| Crystal | Space group | System | Method | Remark | Result |
|---|---|---|---|---|---|
| GaMoNbTi | P4mm, No. 99 | - | rev-vdW-DF2 | - | DOS near E_F (about ±0.4 eV) 0.530 states/eV per atom |
| Ga₄ZnAu₃La₂ | P4̄m2, No. 115 | V_Ga× defect (site 3 of 3), 30-atom supercell | hybrid DFT (HSE06) | - | DOS near E_F (about ±0.4 eV) 0.419 states/eV per atom |
| Cr₂WTa | Fm3̄m, No. 225 | - | DFT (r2SCAN) | - | DOS near E_F (about ±0.4 eV) 0.597 states/eV per atom |
| GeAs₂ | C2/m, No. 12 | - | hybrid DFT (HSE06) | - | DOS near E_F (about ±0.4 eV) 0.378 states/eV per atom; alloy formation energy referenced to the R3̄m phases of germanium and arsenic -32.91 meV per atom |
| SnIrZr | P6̄2c, No. 190 | Au_Ir defect (10-fold site), 1-in-12 replacement | SCAN+rVV10 | - | DOS near E_F (about ±0.4 eV) 0.310 states/eV per atom |
| Cu₂Rh | P3̄m1, No. 164 | Fe_Rh defect, 1-in-9 replacement | DFT-PBEsol | - | DOS near E_F (about ±0.4 eV) 0.738 states/eV per atom; maximum site-projected spin moment 2.727 μB |
| V3Co | Pm-3n | Hf substituting for V, 1 in 24 | DFT-PBEsol | - | DOS near E_F (about ±0.4 eV) 1.006 states/eV per atom |
| Pd9Sn2Bi | P4/mmm | Zn substituting for Sn, 1 in 4 | r2SCAN+SOC | doubtful: the average over energy may be far from the value at the Fermi level itself, and can even change the other way | DOS near E_F (about ±0.4 eV) 0.430 states/eV per atom |
| Zn₃Au₄Y | R3̄m, No. 166 | - | DFT (LDA) | - | DOS near E_F (about ±0.4 eV) 0.366 states/eV per atom |
| Zr5Te4 | I4/m | - | vdW-DF-C09 | - | DOS near E_F (about ±0.4 eV) 0.683 states/eV per atom |
| Ga₅Zn₃Sr₂ | P4̄m2, No. 115 | V_Sr× defect, 30-atom supercell | DFT (r2SCAN) | - | DOS near E_F (about ±0.4 eV) 0.349 states/eV per atom |
| Rh₈Sr₃B₆ | Fmmm, No. 69 | N_B defect (5-fold site), 1-in-12 replacement | r2SCAN+SOC | - | DOS near E_F (about ±0.4 eV) 0.260 states/eV per atom |
| Zr₂Y₂N₃ | P1̄, No. 2 | Zr_Y× defect, 35-atom supercell | DFT-PBEsol | - | DOS near E_F (about ±0.4 eV) 0.376 states/eV per atom |
| Zr₂Si | I4/mcm, No. 140 | Nb_Zr defect, 1-in-16 replacement | mBEEF | - | DOS near E_F (about ±0.4 eV) 0.521 states/eV per atom |
| Zn₄Sc₃Si₂ | P31m, No. 157 | Ge_Si defect, 1-in-6 replacement | r2SCAN+SOC | - | DOS near E_F (about ±0.4 eV) 0.350 states/eV per atom |
| Ir2RhNiAl4 | P4mm | neutral Ni-on-Ir antisite (8-fold site), 32-atom cell | TM | - | DOS near E_F (about ±0.4 eV) 0.354 states/eV per atom |
| AuPdCo₂La₄C₂ | I4/mmm, No. 139 | - | mBEEF | - | DOS near E_F (about ±0.4 eV) 0.514 states/eV per atom |
| Ni₂Ge | P6₃/mmc, No. 194 | Fe_Ni defect (11-fold site), 1-in-24 replacement | DFT (r2SCAN) | - | DOS near E_F (about ±0.4 eV) 0.554 states/eV per atom; spin polarization near the Fermi level -1.87 %; total spin moment m_s of the cell 2.329 μB; maximum site-projected spin moment 2.153 μB |
| Y8P3S4 | C2/m | neutral S vacancy (site 3 of 3), 30-atom cell | HSE12s | - | DOS near E_F (about ±0.4 eV) 0.365 states/eV per atom |
| AlZr₆Mg | P4/mmm, No. 123 | Sn_Al defect, 1-in-4 replacement | DFT-PBEsol | - | DOS near E_F (about ±0.4 eV) 0.932 states/eV per atom |
| RuMoVTa | P4mm, No. 99 | - | r2SCAN+SOC | doubtful: the average over energy may be far from the value at the Fermi level itself, and can even change the other way | DOS near E_F (about ±0.4 eV) 0.530 states/eV per atom |
| Cr₂Mo | Fd3̄m, No. 227 | V_Mo× defect, 24-atom supercell | TM | - | DOS near E_F (about ±0.4 eV) 1.083 states/eV per atom |
| FeUGe | P2₁/m, No. 11 | Si_Ge defect (3-fold site), 1-in-8 replacement | DFT (LDA) | - | DOS near E_F (about ±0.4 eV) 1.537 states/eV per atom; spin polarization near the Fermi level 21.32 %; total spin moment m_s of the cell 4.662 μB; maximum site-projected spin moment 0.995 μB |
| Nb₅Si₂P | Fmmm, No. 69 | As_P defect, 1-in-4 replacement | SOGGA | - | DOS near E_F (about ±0.4 eV) 0.526 states/eV per atom |